First-principles data

c-elemental silicon, Fe–C defect pair (Fe_i–C_Si), net spin 3 μB at charge +1 and 2 μB at charge 0, in a metastable form at charge 0 by r²SCAN (remark: the pair isn't bound at some charges; this method missed its lab check) → (1+/0) thermodynamic transition level above the valence band edge 0.48 eV, (1+/0) thermodynamic transition level below the conduction band edge 0.30 eV
(NH2 + H)/AlN(10-10) at full coverage (one NH2 atop each surface Al, one H atop each surface N), band of the antisymmetric Hf-N stretch of NH2 bonded to Hf (mixed with the torsion of NH2 bonded to Al; wag of NH2 bonded to Al; one mode per cell) at the reacting site after the step N-H* + N-Hf(NH2)3* → (N)2Hf(NH2)2* + NH3 (earlier: HfCl4 binds at N-H and loses Cl as HCl, then NH3 replaces the grafted group's Cl with NH2, releasing HCl (three times)), 0.9 nm² cell by r2SCAN+rVV10 (remark: the product may have lower forms) → mean length of the bonds involved in the stretch 2.066 Å, bond-parallel Cartesian force constant k_∥ between the two bonded atoms 15.4 eV/Å², contrib. of named motion to band 26 %